Simulation summary

ScZr2N3 in Immm | PET-MAD-S 1.6 (machine-learned potential) | atomic volume 12 Å3/atom
Sr2LaNi in P4mm | DFT-r2SCAN | atomic volume 36 Å3/atom